## normal-density amorphous SiO₂ generated by bond switching, reaction Si-O + H2O → Si-OH + H-O of one molecule with one Si-O bond, single reaction site picked for a low TS: breaking bond 1.63 Å, first shell of attacked Si 4 O, first shell of leaving O 2 Si, angle at leaving atom 130°
r2SCAN on r2SCAN+rVV10 geometries results
remark: the same calculation in r2SCAN+rVV10 missed its lab check on reaction energies; the glass is a bond-switching model
reaction energy ΔE referenced to the isolated molecule and the bare glass, negative if favorable: -0.28 eV

## the gas-phase dissociative ionization e⁻ + Zn(EtCp) → Zn⁺ + EtCp + 2 e⁻
ωB97M-V//ωB97X-D3(BJ) results
remark: not checked against measurements
thermodynamic threshold energy at 0 K: 9.98 eV

## InGaZnO₄ [P2/m, #10], vacancy–aluminum defect pair (VIn–AlZn), ordered cation distribution, stable (not metastable) configuration for each charge state
DD-r2SCAN results
remark: not checked against measurements
relaxation volume (charge state -1, electron reservoir at the VBM): -3.3 Å3
relaxation volume in charge state -1 with the Fermi level at the conduction band minimum: -6.9 Å3

## the gas-phase dissociation RuF2(NH2) → RuF(NH2) + F
CCSD(T)//ωB97X-D3(BJ) results
remark: not checked against measurements; a ground state's spin is unsure
bond dissociation energy (BDE) at 0 K: 3.89 eV

## a-Si₃N₄ surface bearing 4.3 NH₂ groups and 4.3 NH groups per nm², reaction N-H* + BCl3 → N-BCl2* + HCl, supercell area 1.16 nm², p_gas = 10 Pa
transition-state theory on ωB97M-V//r2SCAN+rVV10 results
remark: not checked against measurements; its edge-sharing tetrahedra may be unusually reactive; one patch of a glass that a learned potential made; the adsorbed by-product has given its proton to another atom; the slab has a lower form
Arrhenius desorption energy E_des of the gaseous product, T = 250 °C: 0.65 eV
decadic logarithm of the rate constant for release of the gaseous product from the surface in s⁻¹ at 250 °C: 10.0

## In-deficient site (V_In) with added H close to the a-HfO₂/a-In₃GaZn₂O₈ interface, depth in a-In₃GaZn₂O₈ = 3.2 Å, relative to interface 1
HISS results
remark: one site in one model; includes a wider rearrangement of the stack; a broken-symmetry spin state; not checked against measurements
binding energy with respect to atomic H (positive = exothermic binding), q = +2 → +2: 5.18 eV
energy gain on capture of a free H atom (positive if bound), Fermi level at the a-In₃GaZn₂O₈ valence band maximum: 5.18 eV

## epitaxial Al strained to the in-plane lattice of Pt(111), θ = 3 ML
r2SCAN+rVV10 results
remark: the slab's magnetism may be an artefact
Φ: 3.84 eV
closest film–substrate contact to Pt, first film layer: 2.52 Å
absolute Hirshfeld spin moment per atom of the top layer: 0.00 μ_B

## decomposition of surface-bound SiBr₃N(CH₃)₂ to surface-bound N(CH₃)₂ and SiBr₃ on silicon-terminated tetragonal WSi₂(112)
r2SCAN+rVV10//rev-vdW-DF2 results
remark: the same calculation in rev-vdW-DF2 missed its lab check; the saddle is mainly another motion than the bond's breaking; further bonds break past the saddle
transition-state energy relative to the adsorbed reactant: 1.06 eV
apparent activation energy relative to the gas-phase reactant: -0.06 eV